First-principles data

When the recoil ejection of H from the surface of amorphous SiO2 with 2.1 OSiMe3 and 2.1 OH per nm² (kick along the outward normal to the H atom, which has 1 H-C bond to the surface and is outermost, 1.45 nm² cell at 0 K) is calculated with r²SCAN (remark: a learned potential made the glass), the H–C distance (bond to the surface, before recoil) is 1.10 Å, the pre-kick Bader charge of the kicked H is 0.04 e and the mean Bader charge ⟨q_C⟩ of its bonding partners before the recoil is -0.81 e.